DFT results

According to r2SCAN+rVV10, Li₂GeTe₃ (Cmc2₁) has a density ρ of 4.30 g/cc, an E_compound − E_competing phases of 39 meV atom⁻¹ and a cohesive energy E_c of 3.04 eV atom⁻¹.
According to r2SCAN+rVV10, KPr₂AgS₄ (Cmcm) has a density ρ of 4.47 g/cc and an E_compound − E_competing phases of 15 meV atom⁻¹.
According to r2SCAN+U, Cs₂CoSiO₄ (Cmc2₁) has a density ρ of 4.66 g/cc and an E_compound − E_competing phases of -28 meV atom⁻¹.
At the DFT (r2SCAN) level, Cr₇IrN₁₆ (Amm2) shows a density ρ of 6.45 g/cc, an E_compound − E_competing phases of 361 meV atom⁻¹, a cohesive energy E_c of 4.65 eV atom⁻¹ and a total DOS at the Fermi energy of 0.32 per eV per atom.
At the DFT (r2SCAN) level, Hf₅Ge₃B (P6₃/mcm) shows a density ρ of 12.00 g/cc, an E_compound − E_competing phases of 10 meV atom⁻¹, a cohesive energy E_c of 6.32 eV atom⁻¹ and a total DOS at the Fermi energy of 0.53 per eV per atom.
According to DFT (r2SCAN), AgCdInS₃ (Pna2₁) has a density ρ of 4.79 g/cc, an E_compound − E_competing phases of 1 meV atom⁻¹ and a cohesive energy E_c of 3.19 eV atom⁻¹.
According to DFT (r2SCAN), Ga₂AlN₃ (Cmc2₁) has a density ρ of 5.22 g/cc, an E_compound − E_competing phases of 1 meV atom⁻¹ and a cohesive energy E_c of 4.92 eV atom⁻¹.
At the DFT (r2SCAN) level, Dy₂RuGe₂ (C2/m) shows a density ρ of 9.28 g/cc, an E_compound − E_competing phases of 8 meV atom⁻¹ and a total DOS at the Fermi energy of 0.54 per eV per atom.
At the DFT (PBEsol) level, MnP-type platinum monogermanide (Pnma) shows a density ρ of 13.75 g/cc, an E_compound − E_competing phases of -43 meV atom⁻¹ and a total DOS at the Fermi energy of 0.25 per eV per atom.
According to DFT (r2SCAN), Mo₆GeSi (Pm-3) has a density ρ of 9.49 g/cc, an E_compound − E_competing phases of 2 meV atom⁻¹, a cohesive energy E_c of 5.53 eV atom⁻¹ and a total DOS at the Fermi energy of 0.45 per eV per atom.
According to DFT (r2SCAN), Zr₄NiZn (I422) has a density ρ of 7.08 g/cc, an E_compound − E_competing phases of 41 meV atom⁻¹, a cohesive energy E_c of 5.03 eV atom⁻¹ and a total DOS at the Fermi energy of 1.14 per eV per atom.
According to DFT (r2SCAN), Cd₂SiAs₄ (Pnma) has a density ρ of 5.41 g/cc, an E_compound − E_competing phases of 6 meV atom⁻¹ and a cohesive energy E_c of 2.79 eV atom⁻¹.
According to DFT (r2SCAN), Sr₃Cu₃Zn (Imm2) has a density ρ of 4.65 g/cc, an E_compound − E_competing phases of 35 meV atom⁻¹, a cohesive energy E_c of 2.73 eV atom⁻¹ and a total DOS at the Fermi energy of 0.49 per eV per atom.
According to DFT (r2SCAN), Ag₈V₇ReF₄₈ (R-3) has a density ρ of 4.28 g/cc, an E_compound − E_competing phases of 1 meV atom⁻¹ and a cohesive energy E_c of 4.14 eV atom⁻¹.
At the r2SCAN+rVV10 level, Bi₂₄IrSb₇Se₄₈ (Cm) shows a density ρ of 7.02 g/cc, an E_compound − E_competing phases of 51 meV atom⁻¹ and a cohesive energy E_c of 3.08 eV atom⁻¹.
According to DFT (r2SCAN), Mn₂Pd₄InSn (R-3m) has a density ρ of 9.82 g/cc, an E_compound − E_competing phases of -4 meV atom⁻¹, a cohesive energy E_c of 4.11 eV atom⁻¹ and a total DOS at the Fermi energy of 0.37 per eV per atom.
At the hybrid DFT (HSE06) level, Cu2GaSe3 (Cc) shows a density ρ of 5.57 g/cc and an E_compound − E_competing phases of 42 meV atom⁻¹.
According to DFT (r2SCAN), Sc2RuRh (Fm-3m) has a density ρ of 7.46 g/cc, an E_compound − E_competing phases of -4 meV atom⁻¹, a cohesive energy E_c of 5.80 eV atom⁻¹ and a total DOS at the Fermi energy of 0.47 per eV per atom.
At the DFT (r2SCAN) level, Sc₂Hf₃N₄ (P-3m1) shows a density ρ of 9.85 g/cc, an E_compound − E_competing phases of 11 meV atom⁻¹, a cohesive energy E_c of 7.06 eV atom⁻¹ and a total DOS at the Fermi energy of 0.34 per eV per atom.
At the r2SCAN+rVV10 level, CsScSe₂ (R-3m) shows a density ρ of 4.85 g/cc, an E_compound − E_competing phases of -28 meV atom⁻¹ and a cohesive energy E_c of 4.46 eV atom⁻¹.
According to DFT (r2SCAN), TeSO4 (Cc) has a density ρ of 4.10 g/cc, an E_compound − E_competing phases of 90 meV atom⁻¹ and a cohesive energy E_c of 3.82 eV atom⁻¹.
At the DFT (PBEsol) level, Ba2Bi (I4/mmm) shows a density ρ of 6.23 g/cc, an E_compound − E_competing phases of 16 meV atom⁻¹ and a total DOS at the Fermi energy of 0.71 per eV per atom.
At the DFT (r2SCAN) level, InAl3Te4 (P63mc) shows a density ρ of 4.34 g/cc, an E_compound − E_competing phases of 10 meV atom⁻¹ and a cohesive energy E_c of 3.25 eV atom⁻¹.
At the DFT (r2SCAN) level, Co₄Pt (I4/m) shows a density ρ of 12.06 g/cc, an E_compound − E_competing phases of 57 meV atom⁻¹, a cohesive energy E_c of 4.92 eV atom⁻¹ and a total DOS at the Fermi energy of 0.89 per eV per atom.